At the MACE-MPA-0 (machine-learned potential) level, a sheet of Ge2P2Te shows a softest optical mode frequency at q = 0 (negative if unstable) of 18.94 cm-1.
According to PET-MAD-S 1.6 (machine-learned potential), TiZrN2 [P4/mmm] (at 8 GPa) has a softest optical mode frequency at q = 0 (negative if unstable) of 202.4 cm-1.
At the MACE-MPA-0 (machine-learned potential) level, AlInAsSb [Pmm2] shows a softest optical mode frequency at q = 0 (negative if unstable) of 58.63 cm-1.
According to GFN1-xTB (tight binding), fluorite-type cobalt disilicide [Fm-3m] has a softest optical mode frequency at q = 0 (negative if unstable) of 307.5 cm-1.
According to PET-OMat-S (machine-learned potential), Fe2PtNi [Pmmm] has a softest optical mode frequency at q = 0 (negative if unstable) of 135.2 cm-1.
According to PBE+D3(BJ), PtSeTe [P3m1] (0.5 GPa) has a softest optical mode frequency at q = 0 (negative if unstable) of 123.6 cm-1.
At the MACE-MPA-0 (machine-learned potential) level, a sheet of SnS2 (+4% uniaxial strain along a shortest lattice vector) shows a softest optical mode frequency at q = 0 (negative if unstable) of 190.5 cm-1.
According to PET-OMAD-S (machine-learned potential), In3Sn [Cmmm] ((010) biaxial strain, ε = +1.5%) (remark: doubtful: it relaxed to a cell whose proportions differ from the given one's by over 8%) has a softest optical mode frequency at q = 0 (negative if unstable) of 25.16 cm-1.
At the SevenNet-0 (machine-learned potential) level, ordered Mg0.2Zn0.8O [I-4m2] shows a softest optical mode frequency at q = 0 (negative if unstable) of 87.49 cm-1.
According to PET-OMat-S (machine-learned potential), ordered Al0.75In0.25N [P-43m] has a softest optical mode frequency at q = 0 (negative if unstable) of 194.7 cm-1.
At the DFT (LDA) level, 1T-HfSe2 [P-3m1] shows a softest optical mode frequency at q = 0 (negative if unstable) of 104.7 cm-1.
According to DFT-PBEsol, ordered Si0.5Ge0.5 [R3m] has a softest optical mode frequency at q = 0 (negative if unstable) of 57.05 cm-1.
At the PET-MAD-S 1.6 (machine-learned potential) level, Al3PN4 [P3m1] shows a softest optical mode frequency at q = 0 (negative if unstable) of -363.4 cm-1.
According to PET-MAD-S 1.6 (machine-learned potential), zinc germanium nitride [R3m] ((0001) biaxial strain, ε = +1.6%) has a softest optical mode frequency at q = 0 (negative if unstable) of 133.2 cm-1.
According to DFT-PBEsol, ordered CdS0.5Te0.5 [R-3m] has a softest optical mode frequency at q = 0 (negative if unstable) of 63.69 cm-1.
According to SevenNet-0 (machine-learned potential), SrCaVO4 [I4mm] has a softest optical mode frequency at q = 0 (negative if unstable) of 80.36 cm-1.